DFT results

reaction CN* → C* + N* on Si-terminated MnP-type RhSi(011) (axes b < a < c); optB88-vdW//rev-vdW-DF2 (remark: not checked against measurements); ΔE_rxn (species adsorbed separately): 2.01 eV
hydrogen interstitial near the heterointerface of an amorphous HfO2 film on amorphous Al2O3, 0.8 Å from interface 2 in a-Al2O3, bonded to 1 O for q = +1 and to 2 Hf for q = -1; HISS (remark: one site in one model; not converged with the cell's size; its depth differs with its charge; the same calculation in HSE06 missed its lab check); thermodynamic transition level ε(+1/-1) relative to the valence band maximum of amorphous HfO2: 3.92 eV
HfCp(NMe2)3 adsorbed on fluorinated monoclinic HfO2(001), with 7.6 bridging F per nm², molecular adsorbate, areal density 0.95 nm⁻²; r²SCAN+rVV10 (remark: one of several forms of this termination; the surface is metastable, as it has a lower form); closest bonding distance of adsorbate Hf to surface F: 2.40 angstrom; closest bonding distance of adsorbate N to surface Hf: 2.23 angstrom; closest bonding distance of adsorbate Hf to surface O: 2.24 angstrom; largest change in hafnium-nitrogen bond length on adsorption: 0.364 angstrom; largest change in hafnium-carbon bond length on adsorption: 0.092 angstrom; largest change in carbon-nitrogen bond length on adsorption: 0.046 angstrom
non-crystalline In-Zn oxide of metal composition In:Zn = 1:1, O atom (bonded to 2 In and 1 Zn at 1.93 to 2.08 Å), non-defective cell, melt-quench realization 3; r²SCAN with semicore states (remark: such values missed their lab check; a learned potential made the glass); ¹⁷O NMR quadrupolar coupling parameter C_Q: 3.88 MHz
the gas-phase dissociation AsF2Cl → AsF2 + Cl; ωB97M-V//ωB97X-D3(BJ) (remark: not checked against measurements); bond cleavage energy at 0 K: 3.47 eV
(0 0 1)-oriented NiSi surface [Pnma, no. 62], outer planes as cut: Ni/Si/Si/Ni at depths of 0.0/0.6/1.5/2.1 Å, axes: 5.2 × 3.4 × 5.6 Å; optB88-vdW//rev-vdW-DF2 (remark: not checked against measurements); work function Φ: 4.62 eV; vs measured: NiSi (Pnma): work function 4.82 eV
Al [Fm-3m, no. 225], [111] tensile test at a constant confining pressure of 4 GPa, other stresses relaxed, stress and strain measured from the hydrostatically compressed state; DFT (PBEsol) (remark: not checked against measurements; in r2SCAN an instability sets in before the peak); ideal tensile strength (ITS, first local maximum in true stress): 15.8 GPa; engineering tensile strain at peak stress: 35 %
TiN (100), bare, reaction [C2H3O2]* + WF6 → F* + [C2H3O2]WF5* at a full inhibitor layer of acetic acid (bound by AcOH → C2H3O2* + ½ H2; 5.6 per nm²), less one molecule per cell,, 1.78 nm² supercell, gas pressure 10 Pa; transition-state theory on optB88-vdW//r²SCAN+rVV10 (remark: not checked against measurements; from a constrained structure, not a true saddle; with estimated vibrations); k_B T² d ln k/dT for the reaction from the adsorbed state at 400 °C: 1.99 eV; log10[k(400 °C)/s⁻¹] for the adsorbed precursor state reacting: -1.7; log10(r_fwd / s⁻¹) per site at 400 °C, reverse reaction neglected: -1.7
CH2NC_ads on nickel (111); rev-vdW-DF2; shortest interfacial C–Ni bond, adsorbate C to surface Ni: 1.87 angstrom; d_max(C-N) within the adsorbate: 1.31 angstrom; d_max(C-H) within the adsorbate: 1.10 angstrom
gas-phase dissociative electron attachment e⁻ + SiMe(OEt)2 → SiMe(OEt)⁻ + OEt; PBE0-D3(BJ)//ωB97X-D3(BJ) (remark: not checked against measurements; a structure keeps a stray imaginary mode); reaction threshold energy from thermochemistry at 0 K: 3.06 eV
CH3CHC_ads on rhodium (211); rev-vdW-DF2; shortest interfacial C–Rh bond, adsorbate C to surface Rh: 2.00 angstrom; length of the longest C-C bond within the adsorbed species: 1.52 angstrom; d_max(C-H) within the adsorbate: 1.12 angstrom
Pca21-phase ZrO2 with calcium on 3.12% of its cation sites, 1.56% of its O sites vacant to compensate and a further 1.56% vacant without compensation, zero external stress, single Zr31CaO62 SQS cell, concerted ferroelectric switching by O migration across the cation layers via Pbcm; DFT (r2SCAN) (remark: not checked against measurements); activation barrier for ferroelectric switching: 140.5 meV per formula unit; reaction energy of polarization switching, E_final − E_initial, without dopant rearrangement: 7.9 meV per formula unit; half of the polarisation reversal 2P_s along the c-axis: 66.7 μC/cm²